DFT results

Formula; Symmetry; Method; Remark; Result
monoclinic Re2BiO6; C2/c, monoclinic; HSE06 with spin–orbit coupling; -; "intrinsic carrier density at 300 K 1.6e+21 per cm³; intrinsic carrier density at 600 K 1.6e+21 per cm³; intrinsic carrier density at 900 K 1.7e+21 per cm³"
stannite-type copper zinc tin selenide; -; r2SCAN with spin–orbit coupling; The undoped crystal's own electrons and holes change the coefficient by 10 μV/K or more up to 10¹⁹ per cm³ at 300 K, up to 10²⁰ at 600 K and up to 10²⁰ at 900 K, and the second set's often at heavier doping and lower temperature too. Those values, of which some even have their sign reversed, hang on the gap, and on giving electrons and holes the same relaxation time. r2SCAN usually makes a gap too narrow. HSE06 gives these bands a gap of 0.57 eV; "intrinsic carrier density at 300 K 1.7e+18 per cm³; intrinsic carrier density at 600 K 9.7e+18 per cm³; intrinsic carrier density at 900 K 3.3e+19 per cm³"
orthorhombic Ta2SrN4; Cmcm, orthorhombic; HSE06 with spin–orbit coupling; -; "intrinsic carrier density at 600 K 1.2e+15 per cm³; intrinsic carrier density at 900 K 1e+17 per cm³"
orthorhombic AgLaBaTe2S; Cmcm, orthorhombic; HSE06 with spin–orbit coupling; -; intrinsic carrier density at 900 K 8.3e+15 per cm³